Calculated properties

Q: What does DFT (r2SCAN) give for Ru2Sr2CP2 [C2/m, #12]?
A: The first-shell ⟨d⟩ at the Ru site is 1.873 Å.

Task: estimate the DFT (r2SCAN) result for C2N4O4Se3 [C2/c].
Answer: effective mass of electrons 2.10 m0

Task: estimate the MACE-MPA-0 (machine-learned potential) result for In3Cd2ZnNb [C2/m, #12].
Answer: G_Hill 36.33 GPa, Young's modulus (Voigt–Reuss–Hill average) 93.33 GPa, νH 0.284, longitudinal wave velocity of the polycrystalline aggregate 3.970 km s⁻¹, transverse sound velocity vt of the polycrystalline aggregate 2.178 km s⁻¹ and θD^el 255.9 K

Q: What does rVV10 give for NbTa2TiS8 [P2/m, #10]?
A: The calculated electronic band gap is 0.00 eV.

Q: What does DFT (r2SCAN) give for VZrS2Se2 [P-6m2, #187]?
A: The DOS near EF (about ±0.2 eV) is 0.195 states/eV per atom, the spin polarization P close to the Fermi level is 58.42 % and the largest atomic spin magnetic moment is 1.255 Bohr magnetons.

Q: What does MACE-MPA-0 (machine-learned potential) give for CoPdSi4 [R-3m, #166]?
A: The average volume per atom is 14.5 A^3/atom.

Task: estimate the DFT (r2SCAN) result for ZnCuNiY [R3m, #160] (+1% [11-20] uniaxial strain).
Answer: average volume per atom 16.9 A^3/atom

Q: What does r²SCAN+D3(BJ) give for Zr3SSe5 [Cm]?
A: The ρ is 5.152 g/cm³, the mean nearest-neighbour distance is 2.641 Å, the cell parameter a is 13.89 Å, the unit-cell parameter b is 3.766 Å, the lattice constant c is 8.949 Å and the ∠(a, c) of the conventional cell is 105.2 degrees.